According to r2SCAN, Ar migration by the interstitial mechanism in TiAl3 in I4/mmm (at rest Ar takes a site of Al and pushes that atom out, at the highest saddle for diffusion in three dimensions, Ar next to 3 Al and 2 Ti, host Al displaced off the lattice sites) (remark: rough, from a coarse k-mesh) has a relaxation volume of 30.6 Å^3. According to r2SCAN, P bound to a monovacancy in Ti in P6_3/mmc, no. 194 (phosphorus with 12 Ti in its first coordination shell) (remark: rough, from a coarse k-mesh) has a relaxation volume of -8.1 Å^3. At the DD-r2SCAN level, the B–Zn complex (BGa–ZnGa) in wurtzite GaN (lowest-energy structure taken separately for each charge) (remark: not checked against measurements) shows a relaxation volume ΔV_rel of the 0 charge state of -4.7 Å^3, a dE_f/dε for biaxial strain in the (001) plane, tension positive, q = 0 of 42 meV/%, a lowest slope of formation energy vs. tensile strain among defect orientations, uniaxial stress along [100], charge 0 of -9 meV/% and a dE_f/dε for uniaxial stress ∥ [100] (ε > 0 in tension, q = 0, max. over orientations) of 53 meV/%. According to r2SCAN, substitutional Ti on the Ga site (TiGa) in cubic GaSb (lowest-energy structure taken separately for each charge) (remark: not checked against measurements) has a relaxation volume (charge state -1, electron reservoir at the VBM) of 8.1 Å^3, a relaxation volume in charge state -1 with the Fermi level at the conduction band minimum of -14.5 Å^3, a dE_f/dε_∥ ((001) biaxial strain, tension positive, charge state -1, E_F = E_VBM) of -31 meV/% and a slope of defect formation energy vs. tensile strain, uniaxial stress along [110], charge -1, Fermi level at the valence band edge of -15 meV/%. At the HSE06 level, substitutional Os on the Ge site (OsGe) in rutile GeO2 (lowest-energy structure taken separately for each charge) (remark: not checked against measurements) shows a relaxation volume ΔV_rel of the 0 charge state of 5.0 Å^3. At the r2SCAN (VASP) level, Ga_Al at the (111) intrinsic stacking fault in AlN in F-43m, no. 216 (in the q = 0 charge state) shows a ΔV_rel at a site remote from the fault plane of 2.1 Å^3. According to r2SCAN, the Be–O complex (Be_Si–O_i) in 4H-SiC (lowest-energy structure taken separately for each charge) (remark: not checked against measurements) has a relaxation volume ΔV_rel of the 0 charge state of 5.1 Å^3, a dE_f/dε for biaxial strain in the (001) plane, tension positive, q = 0 of -86 meV/%, a lowest slope of formation energy vs. tensile strain among defect orientations, uniaxial stress along [100], charge 0 of -107 meV/% and a dE_f/dε for uniaxial stress ∥ [100] (ε > 0 in tension, q = 0, max. over orientations) of 112 meV/%. At the DD-r2SCAN level, the Be–C complex (BeB–CN) in BN in F-43m, no. 216 (lowest-energy structure taken separately for each charge) (remark: not checked against measurements) shows a relaxation volume (charge state -1, electron reservoir at the VBM) of 4.8 Å^3, a relaxation volume in charge state -1 with the Fermi level at the conduction band minimum of 4.2 Å^3, a dE_f/dε_∥ ((001) biaxial strain, tension positive, charge state -1, E_F = E_VBM) of -194 meV/%, a strain derivative of the defect formation energy for uniaxial stress along [110] (tensile strain positive), charge state -1, E_F at the VBM, minimum over defect orientations of -120 meV/% and a max. dE_f/dε over orientations (uniaxial stress ∥ [110], tensile ε > 0, q = -1, E_F = E_VBM) of -76 meV/%. According to r2SCAN, the F–vacancy complex (FO–VSi) in zircon (ZrSiO4) (lowest-energy structure taken separately for each charge) (remark: not checked against measurements) has a relaxation volume (charge state -3, electron reservoir at the VBM) of 9.6 Å^3, a relaxation volume in charge state -3 with the Fermi level at the conduction band minimum of -3.7 Å^3, a dE_f/dε_∥ ((001) biaxial strain, tension positive, charge state -3, E_F = E_VBM) of -103 meV/%, a strain derivative of the defect formation energy for uniaxial stress along [100] (tensile strain positive), charge state -3, E_F at the VBM, minimum over defect orientations of -62 meV/% and a max. dE_f/dε over orientations (uniaxial stress ∥ [100], tensile ε > 0, q = -3, E_F = E_VBM) of -37 meV/%. At the HSE06 level, the C–vacancy complex (CP–VP) in cubic InP in F-43m, no. 216 (lowest-energy structure taken separately for each charge) shows a relaxation volume (charge state +2, electron reservoir at the VBM) of 3.0 Å^3, a relaxation volume in charge state +2 with the Fermi level at the conduction band minimum of 31.4 Å^3, a lower bound over defect orientations of the formation energy change per unit tensile biaxial strain in the (001) plane, charge +2, Fermi level at VBM of -31 meV/%, a largest (most positive) strain derivative of the formation energy among defect orientations, (001) biaxial tension, charge state +2, Fermi level at the valence band maximum of -3 meV/%, a strain derivative of the defect formation energy for uniaxial stress along [110] (tensile strain positive), charge state +2, E_F at the VBM, minimum over defect orientations of -28 meV/% and a max. dE_f/dε over orientations (uniaxial stress ∥ [110], tensile ε > 0, q = +2, E_F = E_VBM) of -1 meV/%. According to HSE06, the Cu–N complex (CuGa–NAs) in zinc-blende GaAs (lowest-energy structure taken separately for each charge) (remark: the spin is unsure) has a relaxation volume ΔV_rel of the 0 charge state of -33.7 Å^3, a dE_f/dε for biaxial strain in the (001) plane, tension positive, q = 0 of 175 meV/%, a lowest slope of formation energy vs. tensile strain among defect orientations, uniaxial stress along [110], charge 0 of 54 meV/% and a dE_f/dε for uniaxial stress ∥ [110] (ε > 0 in tension, q = 0, max. over orientations) of 117 meV/%. At the r2SCAN level, substitutional Y on the Ga site (YGa) in CuAu-type InGaAs2 (ordered phase of the alloy, minimum-energy defect configuration at each q) (remark: not checked against measurements) shows a relaxation volume ΔV_rel of the 0 charge state of 21.3 Å^3, a dE_f/dε for biaxial strain in the (001) plane, tension positive, q = 0 of -118 meV/% and a ∂E_f/∂ε under uniaxial stress along [100] (tetragonal cell, tensile ε positive), q = 0 of -58 meV/%. According to HSE06, the Ag–vacancy complex (AgZn–VZn) in zinc-blende ZnS in F-43m, no. 216 (lowest-energy structure taken separately for each charge) (remark: not checked against measurements) has a relaxation volume (charge state -2, electron reservoir at the VBM) of 0.3 Å^3, a relaxation volume in charge state -2 with the Fermi level at the conduction band minimum of -20.0 Å^3, a lower bound over defect orientations of the formation energy change per unit tensile biaxial strain in the (001) plane, charge -2, Fermi level at VBM of -13 meV/%, a largest (most positive) strain derivative of the formation energy among defect orientations, (001) biaxial tension, charge state -2, Fermi level at the valence band maximum of 22 meV/%, a strain derivative of the defect formation energy for uniaxial stress along [110] (tensile strain positive), charge state -2, E_F at the VBM, minimum over defect orientations of -10 meV/% and a max. dE_f/dε over orientations (uniaxial stress ∥ [110], tensile ε > 0, q = -2, E_F = E_VBM) of 32 meV/%. According to r2SCAN, the Al–N complex (AlSc–NO) in C-type Sc2O3 (lowest-energy structure taken separately for each charge) (remark: the pair may not be bound; not checked against measurements) has a relaxation volume (charge state -1, electron reservoir at the VBM) of -4.8 Å^3, a relaxation volume in charge state -1 with the Fermi level at the conduction band minimum of -6.1 Å^3, a lower bound over defect orientations of the formation energy change per unit tensile biaxial strain in the (001) plane, charge -1, Fermi level at VBM of 58 meV/%, a largest (most positive) strain derivative of the formation energy among defect orientations, (001) biaxial tension, charge state -1, Fermi level at the valence band maximum of 64 meV/%, a strain derivative of the defect formation energy for uniaxial stress along [110] (tensile strain positive), charge state -1, E_F at the VBM, minimum over defect orientations of 7 meV/% and a max. dE_f/dε over orientations (uniaxial stress ∥ [110], tensile ε > 0, q = -1, E_F = E_VBM) of 37 meV/%. According to HSE06, Zn on Ga's site next to Zn on Ga's site in β-Ga2O3 in C2/m (in its lowest form at each charge) (remark: not checked against measurements) has a relaxation volume (charge state -1, electron reservoir at the VBM) of 6.9 Å^3 and a relaxation volume in charge state -1 with the Fermi level at the conduction band minimum of -0.5 Å^3. At the r2SCAN level, the Mg–H complex (Mg_Si–H_i) in α-quartz SiO2 (lowest-energy structure taken separately for each charge) (remark: not checked against measurements) shows a relaxation volume ΔV_rel of the 0 charge state of 23.1 Å^3. At the HSEsol level, the Ga–N complex (GaZn–NO) in wurtzite ZnO (lowest-energy structure taken separately for each charge) (remark: not checked against measurements) shows a relaxation volume ΔV_rel of the 0 charge state of -0.3 Å^3, a dE_f/dε for biaxial strain in the (001) plane, tension positive, q = 0 of 5 meV/%, a lowest slope of formation energy vs. tensile strain among defect orientations, uniaxial stress along [100], charge 0 of 1 meV/% and a dE_f/dε for uniaxial stress ∥ [100] (ε > 0 in tension, q = 0, max. over orientations) of 2 meV/%. According to PBEsol, Be on Al's site next to a vacancy of Al in θ-Al2O3 in C2/m (in the lowest form on its migration path) (remark: the pair may not be bound; a rival form or path lies close; not checked against measurements) has a relaxation volume (charge state -4, electron reservoir at the VBM) of -3.8 Å^3 and a relaxation volume in charge state -4 with the Fermi level at the conduction band minimum of -32.5 Å^3. At the RPBE level, the C interstitial (C_i) in Ni in Fm-3m, no. 225 (in the lowest-energy configuration along its migration path) (remark: this method missed its lab check) shows a relaxation volume of 7.4 Å^3. At the r2SCAN level, interstitial C in RhSi in Pnma (another low site, C next to 1 Si and 3 Rh, 1.50 Å from the nearest ideal Si site) (remark: rough, from a coarse k-mesh) shows a relaxation volume of 9.6 Å^3. According to DD-r2SCAN, substitutional Re on the Ga site (ReGa) in cubic GaP (lowest-energy structure taken separately for each charge) (remark: not checked against measurements) has a relaxation volume (charge state -1, electron reservoir at the VBM) of -1.7 Å^3, a relaxation volume in charge state -1 with the Fermi level at the conduction band minimum of 1.2 Å^3, a dE_f/dε_∥ ((001) biaxial strain, tension positive, charge state -1, E_F = E_VBM) of 11 meV/%, a strain derivative of the defect formation energy for uniaxial stress along [110] (tensile strain positive), charge state -1, E_F at the VBM, minimum over defect orientations of -8 meV/% and a max. dE_f/dε over orientations (uniaxial stress ∥ [110], tensile ε > 0, q = -1, E_F = E_VBM) of 18 meV/%. At the PBEsol level, the Sn interstitial (Sn_i) in CaF2 in Fm-3m, no. 225 (in the lowest-energy configuration along its migration path) (remark: depends on the cell's size; a rival form or path lies close; not checked against measurements) shows a relaxation volume ΔV_rel of the 0 charge state of 33.1 Å^3. According to r2SCAN, interstitial O next to a vacancy of Al in Al3V in I4/mmm (vacancy on the 4d Al site, D022 structure) (remark: it's magnetic in only some functionals) has a point-defect relaxation volume from a 256-site supercell calculation of 3.4 Å^3, a minimum interatomic distance between the defect atom and Al of 1.87 Å and an offset of the O atom from the centre of the vacant lattice site of 1.97 Å. According to PBEsol, interstitial vanadium (V, which isn't a vacancy) in Si2N2O in Cmc21 (in the lowest form on its migration path) (remark: a rival form or path lies close; not checked against measurements) has a relaxation volume (charge state +2, electron reservoir at the VBM) of -11.3 Å^3 and a relaxation volume in charge state +2 with the Fermi level at the conduction band minimum of 9.4 Å^3.